Calculated properties

H3O⁺-promoted acid hydrolysis of the B–O bond of the BF2–OSi(OH)3 cluster in water (model of borosilicate glass), explicit solvation by 3 further H2O, 1 mol dm⁻³ etchant, by an associative mechanism / PBE0-D3(BJ)/SMD//B3LYP-D4 (remark: this method missed its lab check; no saddle was found, so a constrained structure stands in for it; probably too high, as the hydronium must stay beside the bond) / Gibbs free energy of TS3 (B-O bond cleavage and H transfer) relative to the separated reactants at 25 °C: 43.5 kJ mol⁻¹
the aqueous cleavage of the Ta-O bond of TaO(OH)2-OTaO(OH)2 (a cluster model of Ta2O5) by two HF, 3 further explicit waters, etchant at 1 mol/L, its parts already together, a path on which the metal first binds the new group / ωB97M-V/C-PCM//B3LYP-D4 (remark: this method missed its lab check; in ωB97M-V/SMD it lies below a neighboring minimum, so is no barrier from that side; includes the metal's uptake of water; the metal may hold too few waters; forms with a further bridge, which can be much lower, were left out) / G(TS3, 2 H transfers) − ΣG(isolated reactants) at 25 °C: -143.5 kJ mol⁻¹ / Gibbs free energy of TS6 (Ta-O bond cleavage) relative to the separated reactants at 25 °C: -144.0 kJ mol⁻¹
Ga-As bond breaking by H3PO4(aq) in GaAs modeled as a Ga(OH)2(H2O)-AsH2 cluster, 1 further explicit water, etchant at 1 mol/L, a path on which the metal first binds the new group / PBE0-D3(BJ)/SMD//B3LYP-D4 (remark: this method missed its lab check; in ωB97M-V/SMD it lies below a neighboring minimum, so is no barrier from that side; includes the metal's uptake of water; the metal may hold too few waters) / free energy at 25 °C of the third activated complex (cleavage of the Ga-As bond) with the separated reactants taken as zero: -13.9 kJ mol⁻¹
aqueous cleavage of the Si-N bond of Si(NH2)2F-NHSiH3 (a cluster model of silicon nitride) by NH2OH (by its O), explicit solvation by 3 further H2O, 1 mol dm⁻³ etchant, by an associative mechanism / r²SCAN-D4/SMD//B3LYP-D4 (remark: this method missed its lab check; in ωB97M-V/SMD it lies below a neighboring minimum, so is no barrier from that side) / TS3 free energy referenced to the free reactants (H transfer, 25 °C): 13.0 kJ mol⁻¹ / ΔG(isolated reactants → H-transfer TS4) at 25 °C: -13.8 kJ mol⁻¹ / Gibbs energy of the sixth transition state relative to the separated reactants (H transfer, 25 °C): -3.5 kJ/mol / Gibbs energy of the seventh transition state relative to the separated reactants (H transfer, 25 °C): -2.6 kJ/mol